formula, space group, case, functional, formation energy [eV per atom], measured
antiperovskite PbYb3O, -, -, r²SCAN, -1.7, -
V3Ga2O8, "Cmce, no. 64", -, r2SCAN+rVV10, -2.5, -
Th5AsS4, "Immm, no. 71", -, r²SCAN, -1.9, -
Fe5Na3O9, "C2/c, no. 15", -, r2SCAN+rVV10, -1.8, -
AgNa2P, "Cmcm, no. 63", -, r²SCAN, -0.4, -
Ge31B, I-43m, no spin, r²SCAN, 0.0, -
Ti15HfN16, "Im-3m, no. 229", -, r²SCAN, -1.9, -
RuBi6O12, "P-1, no. 2", -, r²SCAN, -1.2, -
TaHoN2, "R-3m, no. 166", -, r²SCAN, -1.6, -
Hf7CaBaO16, "R3, no. 146", -, r2SCAN0, -3.8, -
YSc2O4, Cmcm, -, r2SCAN+rVV10, -3.7, -
LiLa2RuO6, P21/c, -, GGA-PBEsol, -2.5, -
ScPd2Au, Pmmn, -, r2SCAN+rVV10, -0.8, -
HfZnF6, "Fm-3m, no. 225", -, PBE0, -3.4, -
herzenbergite (SnS), -, -, r2SCAN+rVV10, -0.5, formation enthalpy = -100 kJ/mol (298 K)
PtOsNb6, "Pm-3, no. 200", -, r²SCAN, -0.4, -